formula & space group & case & method & remark & result \\
\hline
VSi2 & P6222 & N migration by the interstitial mechanism, at the highest saddle for diffusion in three dimensions, N next to 3 Si and 1 V & r2SCAN meta-GGA & - & lower N vibrational frequency ħω normal to the jump path in a rigid host lattice 59 meV; higher vibrational energy ħω of N perpendicular to the migration path (host atoms fixed) 94 meV \\
Mo2C & Pbcn & interstitial nitrogen (N_i) diffusion, kick-out ground state N_C, highest-energy saddle point along [001], 4 Mo nearest neighbours & r2SCAN meta-GGA & - & lower N vibrational frequency ħω normal to the jump path in a rigid host lattice 50 meV; higher vibrational energy ħω of N perpendicular to the migration path (host atoms fixed) 107 meV \\
AlTi2C & P6_3/mmc & nitrogen interstitial (N_i), ground-state configuration, N adjacent to 3 Al and 2 Ti & r2SCAN meta-GGA & - & ħω_min of the three N normal modes (frozen host) 54 meV; N vibrational energy ħω (middle of three modes, frozen host lattice) 69 meV; energy of the highest of the three local vibrational modes of N in a frozen host lattice 69 meV \\
AlNi3 & Pm-3m & one N atom captured by the Ni monovacancy, N coordinated by 5 Ni & r2SCAN meta-GGA & run without spin, though r2SCAN would give the crystal moments & ħω_min of the three N normal modes (frozen host) 57 meV; N vibrational energy ħω (middle of three modes, frozen host lattice) 85 meV; energy of the highest of the three local vibrational modes of N in a frozen host lattice 85 meV \\